First-principles data

Y<sub>4</sub>IrSe<sub>3</sub> [Cmmm, orthorhombic] | vdW-DF | average DOS within approximately ±0.4 eV of the Fermi level: 0.621 states/eV per atom
Tl<sub>5</sub>Te<sub>3</sub> [I4/mcm, tetragonal], neutral Tl vacancy (V<sub>Tl</sub>) (6-fold site), 32-atom cell | DFT (r2SCAN) | average DOS within approximately ±0.4 eV of the Fermi level: 0.416 states/eV per atom
CaPt<sub>2</sub>In [P6<sub>3</sub>/mmc, hexagonal], Cd on the Ca site (Cd<sub>Ca</sub>), 1 in 8 | optB88-vdW | average DOS within approximately ±0.4 eV of the Fermi level: 0.402 states/eV per atom
ordered Ti<sub>5</sub>Ge<sub>1.5</sub>Si<sub>1.5</sub> [Amm2, orthorhombic], Sb on the Si site (Sb<sub>Si</sub>) (site 2 of 2), 1 in 6 | DFT-PBEsol | average DOS within approximately ±0.4 eV of the Fermi level: 0.752 states/eV per atom
Zr5Rh2Pt [Fmmm], Fe substituting for Rh, 1 in 8 | DFT-PBEsol | average DOS within approximately ±0.4 eV of the Fermi level: 1.101 states/eV per atom
PtAu<sub>2</sub>Cu<sub>3</sub> [C2/m, monoclinic], neutral Cu antisite on the Pt site (Cu<sub>Pt</sub>), 36-atom cell | hybrid DFT (HSE06) | average DOS within approximately ±0.4 eV of the Fermi level: 0.204 states/eV per atom
TiCu<sub>4</sub>ZnAl<sub>2</sub> [P4/mmm, tetragonal], Au on the Zn site (Au<sub>Zn</sub>), 1 in 4 | hybrid DFT (HSE06) | average DOS within approximately ±0.4 eV of the Fermi level: 0.319 states/eV per atom
La<sub>3</sub>ZnO [Imma, orthorhombic], neutral O vacancy (V<sub>O</sub>), 30-atom cell | DFT-PBEsol | average DOS within approximately ±0.4 eV of the Fermi level: 0.848 states/eV per atom
La<sub>2</sub>AsSe [I4<sub>1</sub>/amd, tetragonal] | r2SCAN+SOC | average DOS within approximately ±0.4 eV of the Fermi level: 0.416 states/eV per atom
NbW<sub>3</sub>Se<sub>4</sub>Te<sub>4</sub> [P3m1, trigonal], Bi on the W site (Bi<sub>W</sub>) (site 2 of 3), 1 in 9 | hybrid DFT (HSE06) | average DOS within approximately ±0.4 eV of the Fermi level: 0.289 states/eV per atom
infinite-layer SrCuO<sub>2</sub> [P4/mmm, tetragonal] | hybrid DFT (HSE06) | average DOS within approximately ±0.4 eV of the Fermi level: 0.141 states/eV per atom
monoclinic BaBiO<sub>3</sub> [C2/m, monoclinic], C on the O site (C<sub>O</sub>) (3-fold site), 16.7% C | WC | average DOS within approximately ±0.4 eV of the Fermi level: 0.374 states/eV per atom
Nb<sub>4</sub>ZnSnC<sub>2</sub> [P-6m2, hexagonal], Cd on the Zn site (Cd<sub>Zn</sub>), 1 in 4 | TM | average DOS within approximately ±0.4 eV of the Fermi level: 0.490 states/eV per atom
Y3Au2Ag [P4/mmm] | v2-sregTM | average DOS within approximately ±0.4 eV of the Fermi level: 0.751 states/eV per atom
Ca2PtNi3 [R-3m], neutral C interstitial, 24-atom cell | DFT-PBEsol | average DOS within approximately ±0.4 eV of the Fermi level: 0.676 states/eV per atom
SrLa3Ti4O12 [Pmm2], F substituting for O (site 2 of 6), 1 in 24 | DFT-PBEsol | average DOS within approximately ±0.4 eV of the Fermi level: 0.410 states/eV per atom
LaIn2S4 [Cmmm] | DFT (LDA) | average DOS within approximately ±0.4 eV of the Fermi level: 0.170 states/eV per atom
Sr2MgAu4In3 [C222], Pt substituting for Au (site 1 of 3), 1 in 12 | hybrid DFT (HSE06) | average DOS within approximately ±0.4 eV of the Fermi level: 0.417 states/eV per atom
ordered In<sub>0.5</sub>Al<sub>0.5</sub>S [C2/m, monoclinic] | DFT (r2SCAN) | average DOS within approximately ±0.4 eV of the Fermi level: 0.057 states/eV per atom
In6NPSb4 [Pmm2], neutral In vacancy (next to 1 N), 24-atom cell | r2SCAN+SOC | average DOS within approximately ±0.4 eV of the Fermi level: 0.351 states/eV per atom
HfTaS2Te2 [No. 156], neutral v_S defect (next to 3 Ta), 24-atom host supercell | HSE06+D3(BJ) | average DOS within approximately ±0.4 eV of the Fermi level: 0.199 states/eV per atom
Pd13Cu3 [Amm2], neutral Pd-on-Cu antisite (next to 2 Cu and 10 Pd), 32-atom cell | DFT-PBEsol | average DOS within approximately ±0.4 eV of the Fermi level: 1.486 states/eV per atom
Sr<sub>2</sub>Zn<sub>4</sub>AlSn<sub>3</sub> [P-4m2, tetragonal] | DFT (r2SCAN) | average DOS within approximately ±0.4 eV of the Fermi level: 0.218 states/eV per atom
L12 Fe<sub>3</sub>Ge, Cd on the Ge site (Cd<sub>Ge</sub>), 1 in 8 | DFT (r2SCAN) | average DOS within approximately ±0.4 eV of the Fermi level: 0.494 states/eV per atom | spin polarization around the Fermi energy: -6.56 % | total spin magnetic moment of the cell: 61.59 μ_B | largest local magnetic moment (spin contribution): 2.732 μ_B
ordered Hf<sub>0.75</sub>Zr<sub>0.25</sub>S<sub>1.75</sub>Te<sub>0.25</sub> [P3m1, trigonal], P on the S site (P<sub>S</sub>) (site 4 of 7), 1 in 28 | HSE06+D3(BJ) | average DOS within approximately ±0.4 eV of the Fermi level: 0.124 states/eV per atom
Yb<sub>3</sub>Pt<sub>4</sub> [R-3, rhombohedral], neutral Pt vacancy (V<sub>Pt</sub>) (site 2 of 3), 28-atom cell | MN12-SX | average DOS within approximately ±0.4 eV of the Fermi level: 0.323 states/eV per atom
Np3Se4 [I-43d], P substituting for Se, 12.5% P | PBEsol+SOC | average DOS within approximately ±0.4 eV of the Fermi level: 2.219 states/eV per atom | total spin magnetic moment of the cell: 22.13 μ_B | largest local magnetic moment (spin contribution): 3.507 μ_B | largest absolute orbital contribution to an atom's magnetic moment: 3.031 μ_B
W<sub>2</sub>Rh<sub>9</sub>Ga [P4/mmm, tetragonal], Ta on the W site (Ta<sub>W</sub>), 1 in 8 | DFT (r2SCAN) | average DOS within approximately ±0.4 eV of the Fermi level: 0.652 states/eV per atom
TaCu2 [P6/mmm], Hf substituting for Ta, 1 in 12 | hybrid DFT (HSE06) | average DOS within approximately ±0.4 eV of the Fermi level: 0.220 states/eV per atom
Ba<sub>8</sub>IrO<sub>2</sub> [P-1, triclinic] | DFT-PBEsol | average DOS within approximately ±0.4 eV of the Fermi level: 0.900 states/eV per atom
Rh<sub>3</sub>Ge<sub>2</sub> [P-3m1, trigonal], Sn on the Ge site (Sn<sub>Ge</sub>), 1 in 12 | DFT (r2SCAN) (remark: doubtful) | average DOS within approximately ±0.4 eV of the Fermi level: 0.305 states/eV per atom
Ti<sub>4</sub>TaAl<sub>2</sub>C<sub>3</sub> [R3m, rhombohedral], Cl on the C site (Cl<sub>C</sub>) (site 3 of 3), 1 in 12 | hybrid DFT (HSE06) | average DOS within approximately ±0.4 eV of the Fermi level: 0.279 states/eV per atom